Compound, Case, Functional, Remark, Result
amorphous Ga-Zn oxide (Ga:Zn = 2:1), "Ga atom (bonded to 4 O; to 5 O without the defect; 1.45 Å from the defect) at an O vacancy (charge 0; the missing O was bonded to 3 Ga; nearest metals Ga at 1.4 Å, Ga at 2.2 Å, Ga at 2.8 Å, Zn at 3.3 Å and Ga at 3.3 Å)", DFT-r2SCAN, such values missed their lab check; a learned potential made the glass, gallium-71 quadrupolar coupling C_Q 11.6 MHz; asymmetry parameter η of the electric field gradient tensor 0.89
"amorphous mixed oxide of indium, gallium and zinc in the atomic proportions 3:2:1", "Ga atom (bonded to 4 O; 2.60 Å from the defect) at interstitial H (charge -1; as a hydroxyl; nearest metals Ga at 2.6 Å, Ga at 2.6 Å, In at 2.6 Å, Ga at 2.6 Å and In at 2.7 Å)", DFT-r2SCAN, "such values missed their lab check; a learned potential made the glass; it may ionize in a larger cell; metals trap two of the electrons, and in HSE06 such forms are almost never as stable as charge +1", gallium-71 quadrupolar coupling C_Q 16.6 MHz; asymmetry parameter η of the electric field gradient tensor 0.32
"amorphous mixed oxide of indium, gallium and zinc in the atomic proportions 1:4:1", "Ga atom (with a share of the trapped electrons; neighbours O at 1.86, 1.87 and 2.03 Å; nearest metal Ga at 2.60 Å; 2.44 Å from the defect) at interstitial H (charge -1; as a hydroxyl; nearest metals Ga at 2.4 Å, Ga at 2.4 Å, Ga at 2.5 Å, In at 2.6 Å and Ga at 2.8 Å)", HSE06 on r²SCAN geometries, "such values missed their lab check; a learned potential made the glass; metals trap two of the electrons, and in HSE06 such forms are almost never as stable as charge +1; includes a lasting rearrangement of the glass", gallium-71 quadrupolar coupling C_Q 28.4 MHz; asymmetry parameter η of the electric field gradient tensor 0.54
Ga-Zn-O in the amorphous phase (Ga:Zn at. ratio 5:1), "Ga atom (bonded to 4 O; 1.64 Å from the defect) at an O vacancy (charge 0; the missing O was bonded to 3 Ga; nearest metals Ga at 1.6 Å, Ga at 1.6 Å, Ga at 2.9 Å, Zn at 3.7 Å and Ga at 3.7 Å)", HSE06 on r²SCAN geometries, such values missed their lab check; a learned potential made the glass, gallium-71 quadrupolar coupling C_Q 23.1 MHz